PBE+D3(BJ) run on trigonal Pt4S2Se3Te3 (No. 156), P substituting for Te (site 2 of 3), 1 in 9 finished: substitution energy = -0.2 eV
PBE+D3(BJ) run on hexagonal SeTeW (No. 187), I substituting for Se, 1 in 8 finished: substitution energy = 1.6 eV
PBE+D3(BJ) run on hexagonal S4VW (No. 187), Sb substituting for vanadium, 1 in 4 finished: substitution energy = 4.3 eV
GGA-PBEsol run on cubic NiSi2 (No. 225), Pt substituting for Ni, 1 in 8 finished: substitution energy = 0.1 eV
DFT-LDA run on hexagonal ordered MoSe0.5Te1.5 (No. 187), As substituting for Se, 1 in 6 (remark: doubtful: it includes the strain energy of another functional's geometry) finished: substitution energy = 1.1 eV
optB88-vdW run on tetragonal HfO6Pb2Ti (No. 99), Sb substituting for Pb, 1 in 8 (remark: doubtful: it includes the strain energy of another functional's geometry) finished: substitution energy = 1.9 eV
GGA-PBEsol run on tetragonal AsInPd5 (No. 123), Pt substituting for Pd (12-fold site), 1 in 20 finished: substitution energy = 0.2 eV
GGA-PBE run on CsCl-type AlRu, Au substituting for Ru, 1 in 16 finished: substitution energy = -0.2 eV
r²SCAN run on trigonal C2SiV (No. 156), B substituting for Si (site 2 of 2), 1 in 8 finished: substitution energy = 1.9 eV
SevenNet-l3i5+D3(BJ) (machine-learned potential) run on Sc2InGa2N5 (R3m), Sn substituting for Ga (site 2 of 2), 1 in 8 finished: substitution energy = 1.0 eV
MS2 run on orthorhombic GeHfO8Sn2 (No. 71), In substituting for Sn, 1 in 4 (remark: doubtful: it includes the strain energy of another functional's geometry) finished: substitution energy = 2.7 eV
PBE+D3(BJ) run on trigonal Se7Ta2TeW2 (No. 156), Br substituting for Se (site 5 of 7), 1 in 21 finished: substitution energy = 0.8 eV
rSCAN run on gray antimony (Sb), substitutional Ge, 1 in 32 (remark: doubtful: it includes the strain energy of another functional's geometry) finished: substitution energy = 0.3 eV
DFT-LDA run on rhombohedral alite (Ca3O5Si), N substituting for O (site 6 of 9), 1 in 15 (remark: doubtful: it includes the strain energy of another functional's geometry) finished: substitution energy = 5.7 eV
SevenNet-l3i5 (machine-learned potential) run on orthorhombic O3PdSr2 (No. 71), N substituting for O (next to 1 Pd), 1 in 15 finished: substitution energy = 4.3 eV
MACE-MPA-0 (machine-learned potential) run on Ba2Bi2O2Se3 (C2/m), P substituting for Se (6-fold site), 1 in 9 finished: substitution energy = 1.8 eV
PBE+D3 run on tetragonal Ga2S2Te (No. 109), Hg substituting for Ga, 1 in 12 (remark: doubtful: it includes the strain energy of another functional's geometry) finished: substitution energy = 2.0 eV
PET-MAD-S 1.6 (machine-learned potential) run on rhombohedral ordered Zr0.4Ti0.6N (No. 166), Hf substituting for Zr, 1 in 8 finished: substitution energy = 0.0 eV
GGA-PBEsol run on CsBi2 (Fd-3m), Sb substituting for Bi, 1 in 16 finished: substitution energy = 0.1 eV
MACE-MPA-0+D3(BJ) (machine-learned potential) run on ScSbSe2Te (R3m), I substituting for Se (6-fold site), 1 in 14 finished: substitution energy = 0.5 eV
revTPSS run on trigonal Al2InP3 (No. 156), Cd substituting for In, under -2.4% of biaxial strain in the (0001) plane ({111} on the underlying cubic axes), 1 in 4 (remark: doubtful: it includes the strain energy of another functional's geometry) finished: substitution energy = 0.7 eV
GGA-PBE run on orthorhombic SiTi (No. 65), As substituting for Si, under +0.8% of biaxial strain in the (010) plane, 1 in 16 (remark: doubtful: it includes the strain energy of another functional's geometry) finished: substitution energy = 0.1 eV
GGA-PBE run on orthorhombic AsNbPTa (No. 44), Sb substituting for As, 1 in 9 finished: substitution energy = 1.6 eV
DFT-LDA run on rhombohedral FePdSi4 (No. 166), Ni substituting for Pd, 1 in 4 (remark: doubtful: it includes the strain energy of another functional's geometry) finished: substitution energy = -0.5 eV